First-principles data

When non-crystalline germanium-arsenic-phosphorus-selenium (16 at.% Ge, 44 at.% As, 7 at.% P and 33 at.% Se) is calculated with r2SCAN+rVV10 (remark: a learned potential made the glass), the harmonic lattice specific heat CV at 100 K is 0.222 kJ/(kg K), the harmonic lattice specific heat CV at 150 K is 0.273 kJ/(kg K), the harmonic lattice specific heat CV at 200 K is 0.299 kJ/(kg K), the harmonic lattice specific heat CV at 250 K is 0.313 kJ/(kg K), the harmonic lattice specific heat CV at 300 K is 0.321 kJ/(kg K) and the harmonic lattice specific heat CV at 400 K is 0.330 kJ/(kg K). When non-crystalline Si26.8Al12.4Ca2.1O28.2N30.6 is calculated with r2SCAN+rVV10 (remark: a learned potential made the glass), the harmonic lattice specific heat CV at 500 K is 0.966 kJ/(kg K) and the harmonic lattice specific heat CV at 600 K is 1.03 kJ/(kg K). We ran r2SCAN+rVV10 on non-crystalline P16O60Al8Na14K2 (remark: a learned potential made the glass) and found that its harmonic lattice specific heat CV at 500 K is 0.989 kJ/(kg K) and its harmonic lattice specific heat CV at 600 K is 1.04 kJ/(kg K). We ran r2SCAN+rVV10 on non-crystalline Zr34.2La3.8O37.8N24.2 (remark: a learned potential made the glass) and found that its harmonic lattice specific heat CV at 500 K is 0.488 kJ/(kg K) and its harmonic lattice specific heat CV at 600 K is 0.503 kJ/(kg K). We ran r2SCAN+rVV10 on amorphous Si66Al22Ca12 oxide (remark: a learned potential made the glass; the cells have voids) and found that its harmonic lattice specific heat CV at 100 K is 0.271 kJ/(kg K), its harmonic lattice specific heat CV at 150 K is 0.424 kJ/(kg K), its harmonic lattice specific heat CV at 200 K is 0.552 kJ/(kg K), its harmonic lattice specific heat CV at 250 K is 0.657 kJ/(kg K), its harmonic lattice specific heat CV at 300 K is 0.744 kJ/(kg K) and its harmonic lattice specific heat CV at 400 K is 0.874 kJ/(kg K). We ran r2SCAN+rVV10 on non-crystalline SiC:H (56 at.% Si, 10 at.% C and 34 at.% H, 2.097 g/cm3) (remark: a learned potential made the glass; the alloy has partly unmixed) and found that its harmonic lattice specific heat CV at 100 K is 0.342 kJ/(kg K), its harmonic lattice specific heat CV at 150 K is 0.525 kJ/(kg K), its harmonic lattice specific heat CV at 200 K is 0.669 kJ/(kg K), its harmonic lattice specific heat CV at 250 K is 0.779 kJ/(kg K), its harmonic lattice specific heat CV at 300 K is 0.863 kJ/(kg K) and its harmonic lattice specific heat CV at 400 K is 0.982 kJ/(kg K). We ran r2SCAN+rVV10 on non-crystalline tin-germanium-selenium (5 at.% Sn, 38 at.% Ge and 57 at.% Se) (remark: a learned potential made the glass) and found that its harmonic lattice specific heat CV at 100 K is 0.223 kJ/(kg K), its harmonic lattice specific heat CV at 150 K is 0.265 kJ/(kg K), its harmonic lattice specific heat CV at 200 K is 0.285 kJ/(kg K), its harmonic lattice specific heat CV at 250 K is 0.296 kJ/(kg K), its harmonic lattice specific heat CV at 300 K is 0.302 kJ/(kg K) and its harmonic lattice specific heat CV at 400 K is 0.309 kJ/(kg K). When amorphous Zn66Hf17Sn17 oxide is calculated with r2SCAN+rVV10 (remark: a learned potential made the glass), the harmonic lattice specific heat CV at 100 K is 0.183 kJ/(kg K), the harmonic lattice specific heat CV at 150 K is 0.264 kJ/(kg K), the harmonic lattice specific heat CV at 200 K is 0.325 kJ/(kg K), the harmonic lattice specific heat CV at 250 K is 0.369 kJ/(kg K), the harmonic lattice specific heat CV at 300 K is 0.400 kJ/(kg K) and the harmonic lattice specific heat CV at 400 K is 0.439 kJ/(kg K). When amorphous zirconium-copper-nickel-aluminum-titanium (52.5 at.% Zr, 17.9 at.% Cu, 14.6 at.% Ni, 10 at.% Al and 5 at.% Ti) is calculated with r2SCAN (remark: a learned potential made the glass), the harmonic lattice specific heat CV at 100 K is 0.227 kJ/(kg K), the harmonic lattice specific heat CV at 150 K is 0.279 kJ/(kg K), the harmonic lattice specific heat CV at 200 K is 0.303 kJ/(kg K), the harmonic lattice specific heat CV at 250 K is 0.316 kJ/(kg K), the harmonic lattice specific heat CV at 300 K is 0.324 kJ/(kg K) and the harmonic lattice specific heat CV at 400 K is 0.331 kJ/(kg K). When non-crystalline In23Hf11.2Sn3O62.8 is calculated with r2SCAN+rVV10 (remark: a learned potential made the glass), the harmonic lattice specific heat CV at 500 K is 0.377 kJ/(kg K) and the harmonic lattice specific heat CV at 600 K is 0.388 kJ/(kg K). When amorphous Zr86Bi9Ti5 oxide is calculated with r2SCAN+rVV10 (remark: a learned potential made the glass), the harmonic lattice specific heat CV at 100 K is 0.169 kJ/(kg K), the harmonic lattice specific heat CV at 150 K is 0.264 kJ/(kg K), the harmonic lattice specific heat CV at 200 K is 0.338 kJ/(kg K), the harmonic lattice specific heat CV at 250 K is 0.392 kJ/(kg K), the harmonic lattice specific heat CV at 300 K is 0.431 kJ/(kg K) and the harmonic lattice specific heat CV at 400 K is 0.480 kJ/(kg K). We ran r2SCAN+rVV10 on non-crystalline germanium-tellurium-sulfur (8 at.% Ge, 60 at.% Te and 32 at.% S) (remark: a learned potential made the glass) and found that its harmonic lattice specific heat CV at 100 K is 0.193 kJ/(kg K), its harmonic lattice specific heat CV at 150 K is 0.224 kJ/(kg K), its harmonic lattice specific heat CV at 200 K is 0.240 kJ/(kg K), its harmonic lattice specific heat CV at 250 K is 0.249 kJ/(kg K), its harmonic lattice specific heat CV at 300 K is 0.254 kJ/(kg K) and its harmonic lattice specific heat CV at 400 K is 0.260 kJ/(kg K). When non-crystalline In11.7Zn11.3Sn10.5Ge5.5O60.9 is calculated with r2SCAN+rVV10 (remark: a learned potential made the glass), the harmonic lattice specific heat CV at 100 K is 0.183 kJ/(kg K), the harmonic lattice specific heat CV at 150 K is 0.265 kJ/(kg K), the harmonic lattice specific heat CV at 200 K is 0.327 kJ/(kg K), the harmonic lattice specific heat CV at 250 K is 0.374 kJ/(kg K), the harmonic lattice specific heat CV at 300 K is 0.407 kJ/(kg K) and the harmonic lattice specific heat CV at 400 K is 0.451 kJ/(kg K). We ran r2SCAN on amorphous iron-boron-phosphorus (67 at.% Fe, 25 at.% B and 8 at.% P) (remark: a learned potential made the glass) and found that its harmonic lattice specific heat CV at 500 K is 0.545 kJ/(kg K) and its harmonic lattice specific heat CV at 600 K is 0.556 kJ/(kg K). We ran r2SCAN+rVV10 on non-crystalline Zn36.4Sn5.5Hf3.6O54.5 (remark: a learned potential made the glass) and found that its harmonic lattice specific heat CV at 100 K is 0.204 kJ/(kg K), its harmonic lattice specific heat CV at 150 K is 0.290 kJ/(kg K), its harmonic lattice specific heat CV at 200 K is 0.355 kJ/(kg K), its harmonic lattice specific heat CV at 250 K is 0.402 kJ/(kg K), its harmonic lattice specific heat CV at 300 K is 0.436 kJ/(kg K) and its harmonic lattice specific heat CV at 400 K is 0.477 kJ/(kg K). When non-crystalline Hf23.6Sc5.5Ti5.1O65.8 is calculated with r2SCAN+rVV10 (remark: a learned potential made the glass), the harmonic lattice specific heat CV at 500 K is 0.386 kJ/(kg K) and the harmonic lattice specific heat CV at 600 K is 0.399 kJ/(kg K). We ran r2SCAN+rVV10 on non-crystalline Si26.9B15.1O20.9N37.1 (remark: a learned potential made the glass) and found that its harmonic lattice specific heat CV at 100 K is 0.195 kJ/(kg K), its harmonic lattice specific heat CV at 150 K is 0.350 kJ/(kg K), its harmonic lattice specific heat CV at 200 K is 0.495 kJ/(kg K), its harmonic lattice specific heat CV at 250 K is 0.625 kJ/(kg K), its harmonic lattice specific heat CV at 300 K is 0.738 kJ/(kg K) and its harmonic lattice specific heat CV at 400 K is 0.916 kJ/(kg K). We ran r2SCAN+rVV10 on amorphous In85Sn15 oxide (remark: a learned potential made the glass) and found that its harmonic lattice specific heat CV at 500 K is 0.416 kJ/(kg K) and its harmonic lattice specific heat CV at 600 K is 0.428 kJ/(kg K). We ran r2SCAN+rVV10 on non-crystalline Ti17.8Ta11.7Lu2.2O68.3 (remark: a learned potential made the glass) and found that its harmonic lattice specific heat CV at 100 K is 0.162 kJ/(kg K), its harmonic lattice specific heat CV at 150 K is 0.249 kJ/(kg K), its harmonic lattice specific heat CV at 200 K is 0.318 kJ/(kg K), its harmonic lattice specific heat CV at 250 K is 0.371 kJ/(kg K), its harmonic lattice specific heat CV at 300 K is 0.410 kJ/(kg K) and its harmonic lattice specific heat CV at 400 K is 0.462 kJ/(kg K). When amorphous Si70La25Zr5 oxide is calculated with r2SCAN+rVV10 (remark: a learned potential made the glass), the harmonic lattice specific heat CV at 100 K is 0.216 kJ/(kg K), the harmonic lattice specific heat CV at 150 K is 0.320 kJ/(kg K), the harmonic lattice specific heat CV at 200 K is 0.403 kJ/(kg K), the harmonic lattice specific heat CV at 250 K is 0.470 kJ/(kg K), the harmonic lattice specific heat CV at 300 K is 0.525 kJ/(kg K) and the harmonic lattice specific heat CV at 400 K is 0.607 kJ/(kg K). When amorphous iron-gallium-phosphorus (69 at.% Fe, 19 at.% Ga and 12 at.% P) is calculated with r2SCAN (remark: a learned potential made the glass; some cells are partly ordered), the harmonic lattice specific heat CV at 500 K is 0.436 kJ/(kg K) and the harmonic lattice specific heat CV at 600 K is 0.440 kJ/(kg K). We ran r2SCAN on amorphous Fe64B27Hf9 (remark: a learned potential made the glass) and found that its harmonic lattice specific heat CV at 500 K is 0.422 kJ/(kg K) and its harmonic lattice specific heat CV at 600 K is 0.430 kJ/(kg K). When non-crystalline Si33.9Al8.5O11.5N46.1 is calculated with r2SCAN+rVV10 (remark: a learned potential made the glass), the harmonic lattice specific heat CV at 500 K is 0.965 kJ/(kg K) and the harmonic lattice specific heat CV at 600 K is 1.03 kJ/(kg K). We ran r2SCAN+rVV10 on non-crystalline GeAs2Te2 (remark: a learned potential made the glass) and found that its harmonic lattice specific heat CV at 500 K is 0.257 kJ/(kg K) and its harmonic lattice specific heat CV at 600 K is 0.258 kJ/(kg K). When non-crystalline silver-selenium (5 at.% Ag and 95 at.% Se) is calculated with r2SCAN+rVV10 (remark: a learned potential made the glass), the harmonic lattice specific heat CV at 100 K is 0.231 kJ/(kg K), the harmonic lattice specific heat CV at 150 K is 0.267 kJ/(kg K), the harmonic lattice specific heat CV at 200 K is 0.283 kJ/(kg K), the harmonic lattice specific heat CV at 250 K is 0.292 kJ/(kg K), the harmonic lattice specific heat CV at 300 K is 0.297 kJ/(kg K) and the harmonic lattice specific heat CV at 400 K is 0.303 kJ/(kg K). When non-crystalline germanium-tellurium-selenium-sulfur (27 at.% Ge, 36 at.% Te, 27 at.% Se and 10 at.% S) is calculated with r2SCAN+rVV10 (remark: a learned potential made the glass), the harmonic lattice specific heat CV at 100 K is 0.195 kJ/(kg K), the harmonic lattice specific heat CV at 150 K is 0.230 kJ/(kg K), the harmonic lattice specific heat CV at 200 K is 0.247 kJ/(kg K), the harmonic lattice specific heat CV at 250 K is 0.257 kJ/(kg K), the harmonic lattice specific heat CV at 300 K is 0.262 kJ/(kg K) and the harmonic lattice specific heat CV at 400 K is 0.268 kJ/(kg K). When non-crystalline Si27.9B11.1Zr2O24.2N34.8 is calculated with r2SCAN+rVV10 (remark: a learned potential made the glass), the harmonic lattice specific heat CV at 100 K is 0.194 kJ/(kg K), the harmonic lattice specific heat CV at 150 K is 0.341 kJ/(kg K), the harmonic lattice specific heat CV at 200 K is 0.475 kJ/(kg K), the harmonic lattice specific heat CV at 250 K is 0.594 kJ/(kg K), the harmonic lattice specific heat CV at 300 K is 0.696 kJ/(kg K) and the harmonic lattice specific heat CV at 400 K is 0.854 kJ/(kg K). We ran r2SCAN on amorphous cobalt-zirconium-aluminum-silicon (74 at.% Co, 11 at.% Zr, 10 at.% Al and 5 at.% Si) (remark: a learned potential made the glass) and found that its harmonic lattice specific heat CV at 500 K is 0.418 kJ/(kg K) and its harmonic lattice specific heat CV at 600 K is 0.422 kJ/(kg K). When non-crystalline Hf29.6Lu4.4O65.9 is calculated with r2SCAN+rVV10 (remark: a learned potential made the glass), the harmonic lattice specific heat CV at 500 K is 0.314 kJ/(kg K) and the harmonic lattice specific heat CV at 600 K is 0.324 kJ/(kg K). We ran r2SCAN+rVV10 on non-crystalline germanium-arsenic-tellurium (26 at.% Ge, 30 at.% As and 44 at.% Te) (remark: a learned potential made the glass) and found that its harmonic lattice specific heat CV at 100 K is 0.191 kJ/(kg K), its harmonic lattice specific heat CV at 150 K is 0.221 kJ/(kg K), its harmonic lattice specific heat CV at 200 K is 0.235 kJ/(kg K), its harmonic lattice specific heat CV at 250 K is 0.242 kJ/(kg K), its harmonic lattice specific heat CV at 300 K is 0.246 kJ/(kg K) and its harmonic lattice specific heat CV at 400 K is 0.250 kJ/(kg K). We ran r2SCAN+rVV10 on non-crystalline Al16.9Si12.7P5.6O64.8 (remark: a learned potential made the glass) and found that its harmonic lattice specific heat CV at 500 K is 0.982 kJ/(kg K) and its harmonic lattice specific heat CV at 600 K is 1.04 kJ/(kg K). When amorphous cobalt-nickel-yttrium (57 at.% Co, 27 at.% Ni and 16 at.% Y) is calculated with r2SCAN (remark: a learned potential made the glass), the harmonic lattice specific heat CV at 100 K is 0.241 kJ/(kg K), the harmonic lattice specific heat CV at 150 K is 0.308 kJ/(kg K), the harmonic lattice specific heat CV at 200 K is 0.340 kJ/(kg K), the harmonic lattice specific heat CV at 250 K is 0.357 kJ/(kg K), the harmonic lattice specific heat CV at 300 K is 0.367 kJ/(kg K) and the harmonic lattice specific heat CV at 400 K is 0.377 kJ/(kg K).